First-principles data

[RPBE] Si2H6 adsorbed on the clean Co(0001) surface, non-dissociative adsorption, θ = 1.19 nm⁻² (remark: partly dissociated, with a bond stretched by over 18%; at best metastable, as a reacted form is lower in r2SCAN+rVV10): shortest bond from adsorbate Si to surface Co = 2.23 Å
[rev-vdW-DF2] cyclo[CH(Si)CHCHCHCH] adsorbed on Co/Si-terminated CoSi(100): shortest Si–Co bond length between adsorbate and surface = 2.31 Å, shortest bond between an Si atom of the adsorbate and an Si atom of the surface = 2.46 Å, shortest C–Co bond length between adsorbate and surface = 2.02 Å, shortest C–Si bond length between adsorbate and surface = 1.97 Å, length of the Si–C bond in the adsorbed state = 1.95 Å, longest intra-adsorbate C-C bond length = 1.55 Å
[rev-vdW-DF2] SiH2I on the Si-terminated (111) surface of CoSi2 precovered with 6.3 I/nm², slab area 1.12 × 10⁻¹⁴ cm² per cell: shortest Si–Co bond length between adsorbate and surface = 2.29 Å, shortest bond between an Si atom of the adsorbate and an Si atom of the surface = 2.88 Å, largest Si-H bond length inside the adsorbate = 1.50 Å, length of the Si–I bond in the adsorbed state = 2.61 Å